wurtzite GaN (space group P63mc), B on Ga's site next to Fe on Ga's site, charge 0, C1 symmetry, local vibrational mode: the 3rd highest of 7 | r²SCAN (remark: may lie within the host's longitudinal optical band) | isotope shift of the harmonic wavenumber (¹⁰B in place of ¹¹B at the defect's B) 13.8 cm-1
theta-aluminum(III) oxide, H–vacancy defect pair (H_i–V_Al), charge -2, Cs symmetry, local vibrational mode: the only one, mainly a stretch of O-H | r²SCAN | isotope shift of the harmonic wavenumber (D in place of the defect's H) -1002.3 cm-1 | harmonic H/D wavenumber ratio (D in place of the defect's H) 1.374 | isotope shift of the harmonic wavenumber (¹⁸O in place of ¹⁶O at an O 0.97 Å from the defect's H) -11.7 cm-1
cubic yttrium sesquioxide (space group Ia-3, cubic), Si–Ca defect pair (Si_Y–Ca_Y), charge +1, C1 symmetry, local vibrational mode: the highest of 4, mainly a stretch of O-Si | r²SCAN (remark: its lab check passed, but had no case like this) | isotope shift of the harmonic wavenumber (³⁰Si in place of ²⁸Si at the defect's Si) -12.2 cm-1 | isotope shift of the harmonic wavenumber (¹⁸O in place of ¹⁶O at an O 1.67 Å from the defect's Si) -11.1 cm-1
calcium difluoride (space group Fm-3m, cubic), vacancy–O defect pair (V_F–O_F), charge -1, C2v symmetry, local vibrational mode: the 2nd highest of 3 | r²SCAN | isotope shift of the harmonic wavenumber (¹⁸O in place of ¹⁶O at the defect's O) -15.2 cm-1
zincblende gallium monoarsenide, Li–Be defect pair (Li_i–Be_Ga), charge 0, C3v symmetry, local vibrational mode: the highest of 4 | r²SCAN (remark: may depend on the cell's size and k-points) | isotope shift of the harmonic wavenumber (⁶Li in place of ⁷Li at the defect's Li) 3.4 cm-1
4H-SiC (space group P63mc), Mg on Si's site, 4H polytype, charge +1, C3v symmetry, local vibrational mode: the 3rd highest of 3, mostly of atoms other than the defect's Mg, in a phonon gap | r²SCAN (remark: its lab check passed, but had no case like this) | isotope shift of the harmonic wavenumber (²⁶Mg in place of ²⁴Mg at the defect's Mg) -0.7 cm-1
HfO2 (space group Pca21), Si on Hf's site next to Si on Hf's site, charge -2, C1 symmetry, local vibrational mode: the 4th highest of 7 | r²SCAN (remark: its lab check passed, but had no case like this) | isotope shift of the harmonic wavenumber (³⁰Si in place of ²⁸Si at both of the defect's Si) -8.2 cm-1
rutile germanium(IV) oxide, N–Al defect pair (N_O–Al_Ge), charge +4, C1 symmetry, local vibrational mode: the 3rd highest of 4 found about its light atoms, mainly a stretch of O-Al | r²SCAN (remark: its lab check passed, but had no case like this; the defect has a further local mode, which wasn't calculated; further local modes may be missing) | isotope shift of the harmonic wavenumber (¹⁸O in place of ¹⁶O at an O 1.70 Å from the defect's Al) -27.6 cm-1
2H-moly disulfide (space group P63/mmc, hexagonal), vacancy–P defect pair (V_Mo–P_S), 2H polytype, at the measured lattice, charge -3, C1 but nearly Cs symmetry, local vibrational mode: the 2nd highest of 2, in a phonon gap | r²SCAN (remark: its lab check passed, but had no case like this; the structure may be metastable in r2SCAN) | isotope shift of the harmonic wavenumber (³⁴S in place of ³²S at an S 2.08 Å from the defect's P) -1.9 cm-1
bixbyite In2O3 (space group Ia-3), C on O's site next to F on O's site, charge +1, C1 symmetry, local vibrational mode: the 2nd highest of 3 | r²SCAN (remark: its lab check passed, but had no case like this; may lie within the host's longitudinal optical band) | isotope shift of the harmonic wavenumber (¹³C in place of ¹²C at the defect's C) -8.0 cm-1
monoclinic zirconium(IV) oxide, Ta–Si defect pair (Ta_Zr–Si_Zr), charge +1, C1 symmetry, local vibrational mode: the highest of 2, mainly a stretch of O-Si | r²SCAN (remark: its lab check passed, but had no case like this) | isotope shift of the harmonic wavenumber (³⁰Si in place of ²⁸Si at the defect's Si) -5.9 cm-1 | isotope shift of the harmonic wavenumber (¹⁸O in place of ¹⁶O at an O 1.64 Å from the defect's Si) -37.1 cm-1
2H-aluminium nitride, N–Sc defect pair (N_i–Sc_Al), charge -1, Cs symmetry, local vibrational mode: the highest of 2 | r²SCAN | isotope shift of the harmonic wavenumber (¹⁵N in place of ¹⁴N at the defect's N) -16.5 cm-1 | isotope shift of the harmonic wavenumber (¹⁵N in place of ¹⁴N at an N 1.48 Å from the defect's N) -16.5 cm-1
wurtzite zinc monoxide, vacancy–S defect pair (V_Zn–S_O), charge 0, Cs symmetry, local vibrational mode: the 2nd highest of 4 found about its light atoms, mostly of atoms other than the defect's S, in a phonon gap | r²SCAN (remark: its lab check passed, but had no case like this) | isotope shift of the harmonic wavenumber (³⁴S in place of ³²S at the defect's S) -1.0 cm-1 | isotope shift of the harmonic wavenumber (¹⁸O in place of ¹⁶O at an O 1.75 Å from the defect's S) -14.1 cm-1
B3 aluminium arsenide, Si–C defect pair (Si_Al–C_As), charge 0, C3v symmetry, local vibrational mode: the 3rd highest of 5 found about its light atoms, mostly of atoms other than the defect's Si and C, 2-fold degenerate, in a phonon gap | r²SCAN (remark: its lab check passed, but had no case like this; further local modes may be missing) | isotope shift of the harmonic wavenumber (³⁰Si in place of ²⁸Si at the defect's Si) -0.3 cm-1